First-principles data

[DFT (PBEsol)] Li2ScTlS2Se2 (space group P1), -1.5% uniaxial strain along [010]: softest optical mode frequency at q = 0 (negative if unstable) = 56.03 cm^-1
[OFR2] SnPbGe₂ (space group Pmc2₁): cell volume per atom = 29.7 Å3/atom